DFT results

compound	space group	method	result
TlAlTe₂	I4/mcm	r2SCAN+rVV10	lowest zone-centre optical mode frequency 23 1/cm; highest phonon frequency at Γ with the non-analytical term correction 342 1/cm; highest principal value of the static permittivity tensor ε(0) 40.5
LaOSe	Cmce	r2SCAN+rVV10	shear modulus 43 GPa; elastic modulus (E) 112 GPa
CdBeSe₂(010) slab	Pna2₁	r²SCAN	surface energy per unit area 0.37 J/m2
Ba₇Bi₃O₂	I4/mmm	r²SCAN	compression modulus 35 GPa